DFT results

crystal  case  method  remark  nuclear quadrupole coupling constant C_Q of ⁶⁷Zn [MHz]  asymmetry parameter η of the electric field gradient tensor
a-InGaZnO4 (cooling rate 270 K/ps)  Zn atom (bonded to 4 O at 1.90 to 2.04 Å), no defects, quench #6  DFT-r2SCAN  such values missed their lab check; a learned potential made the glass  18.5  0.54